Calculated properties

* NaYAgIn (P4mm, tetragonal), (110) face, 10.3 Å film: DFT (PBE) surface energy γ 0.59 J m-2
* ThAg₂ (P6/mmm, hexagonal), (112̄0) face, 12.0 Å film: DFT-LDA (remark: doubtful: it includes the strain energy of another functional's geometry) surface energy γ 1.60 J m-2